| crystal | space group | system | theory | remark | result |
|---|---|---|---|---|---|
| anatase TiO2 | I41/amd | vacancy of Ti next to interstitial H, charge -3, C1 symmetry, local vibrational mode: the 2nd highest of 2, a bend or wag of H across its bond to O | PBEsol at r2SCAN's lattice | - | harmonic wavenumber 1023 1/cm |
| otherwise H-covered Si(001)-2×1, with its top layer of Ge | - | band of the symmetric B-H stretch of BH2 bonded to two Ge (one mode per cell) at the reacting site after the step B2H6(g) → BH3* + BH3(g) (at the two atoms of one dimer (bare Ge and bare Ge)), 2.4 nm² cell | PBEsol | the product may have lower forms | harmonic wavenumber 2466 1/cm |
| 4H-SiC | - | O_i-C_Si complex, 4H polytype, charge 0, C1 symmetry, local vibrational mode: the 2nd highest of 6 | HSE06 at r2SCAN's lattice | may lie within the host's longitudinal optical band | harmonic wavenumber 1022 1/cm |
| β-Si3N4(0001) with 6.0 NH2 and 6.0 NH per nm² | - | band of the C-C stretch of CH bonded to two C and Hf (mixed with the skeletal bend at Hf bonded to five C and three N; the lower in wavenumber of 2 such; one mode per cell) at the reacting site after the step N-H* + HfCp(NMe2)3 → N-Hf(C5H5)(NMe2)2* + HNMe2, 1.5 nm² cell | PBEsol | such values missed their lab check in r2SCAN+rVV10; the product may have lower forms | harmonic wavenumber 1139 1/cm |
| gaseous N(OH)⁻ | - | doublet, anion of: hydroxonitrogen | ωB97X-D3(BJ) | more diffuse functions might bind the anion more; the ion is at best metastable | harmonic frequency ω_1 (of 3 modes, lowest first) 858 1/cm; harmonic frequency ω_2 (of 3 modes, lowest first) 1192 1/cm; harmonic frequency ω_3 (of 3 modes, lowest first) 3705 1/cm |
| amorphous SiO2 with 4.1 OH/nm² | - | band of the bend of OH bonded to Si (mixed with the Si-O stretch of OH bonded to Si; motion of the slab's own bonds; the lower in wavenumber of 2 such; one mode per cell) at the reacting site before the step O-H* + SiMe3Cl → O-SiMe2Cl* + CH4, simulation cell of 1.5 nm² | rev-vdW-DF2 | such values missed their lab check in r2SCAN+rVV10; one small patch, and a learned potential made the glass; less sure, as it couples to atoms that were held | harmonic wavenumber 817 1/cm |
| hydroxylated monoclinic HfO2(-111), with 2.3 terminal OH and 2.3 bridging OH per nm² | - | band of the Hf-Cl stretch of Cl bonded to Hf (mixed with the skeletal bend at Hf bonded to three Cl and three O; skeletal bend at Hf bonded to Cl and six O; one mode per cell) at the reacting site after the step O-H* + HfCl4 → O-HfCl3* + HCl, 1.3 nm² cell | rev-vdW-DF2 | such values missed their lab check in r2SCAN+rVV10; the product may have lower forms; less sure, as it couples to atoms that were held | harmonic wavenumber 349 1/cm |
| hydroxyl-terminated wurtzite-type ZnO(10-10) with 3.0 terminal and 3.0 bridged OH per nm² plus 3.0 coadsorbed H2O per nm² | - | band of the bend of OH bonded to three Zn (mixed with the wag of OH2 bonded to Zn; the lower in wavenumber of 2 such; 4 modes per cell), simulation cell of 1.3 nm² | rev-vdW-DF2 | such values missed their lab check in r2SCAN+rVV10 | intensity-weighted harmonic frequency ΣI_iω_i/ΣI_i 1012 1/cm |